1. CsNa2Bi (P-3m1), (10-10) surface, 9.7 Å film: r²SCAN+SOC electron affinity 1.73 eV
2. orthorhombic InGa4P4Sb (Imm2), (100) facet, 7.9 Å thick film: MS-B86bl electron affinity 3.77 eV
3. Ca2AgAuAs2 (P-6m2), (11-20) surface, 4.4 Å film: r²SCAN+SOC electron affinity 3.38 eV
4. ZrPd2O6 (P-31m), (11-20) surface, 10.2 Å film: AM05 electron affinity 6.13 eV
5. Cd2Zn3S5 (Cm), (010) surface, 3.9 Å film: PBEsol electron affinity 3.58 eV
6. LiMgCl2Br (P21/m), (100) surface, 12.5 Å film: SG4 electron affinity 2.32 eV
7. monoclinic Ba2HgPSb (P21/m), (100) facet, 7.6 Å thick film: r2SCAN electron affinity 2.41 eV
8. monoclinic K2SnBr4 (C2/m), (100) facet, 18.6 Å thick film: N12 electron affinity 2.41 eV
9. GaAlSb2 (Pca21), (100) surface, 15.0 Å film: HSE06 electron affinity 4.14 eV
10. cubic PdTl2F6 (Fm-3m), (110) facet, 9.0 Å thick film: r2SCAN electron affinity 5.63 eV
11. monoclinic RuPS (P21/c), (100) facet, 16.0 Å thick film: LDA electron affinity 4.94 eV
12. In4P3Sb (R3m), (11-20) surface, 8.5 Å film: LDA electron affinity 4.19 eV
13. monoclinic HgGeSe (P21/m), (010) facet, 7.9 Å thick film: HISS+SOC electron affinity 3.96 eV
14. monoclinic CsCl2 (C2/m), (010) facet, 7.1 Å thick film: HSE06 electron affinity 3.62 eV
15. tetragonal CsIF (I4/mmm), (101) facet, 8.5 Å thick film: r²SCAN+D3(BJ) electron affinity 2.45 eV
16. tetragonal Ra2GeO4 (I4/mmm), (001) facet, 6.7 Å thick film: r2SCAN electron affinity 0.70 eV